Calculated properties

RbY2AgSe4 in Cmcm (elements: metals) was studied in r2SCAN+rVV10, where its lowest formation energy of an AB + BA antisite defect pair equals 1.88 eV.
Within r2SCAN meta-GGA, Pt7Al in Fm-3m (elements: metals) is found to have a lowest formation energy of an AB + BA antisite defect pair of -0.18 eV.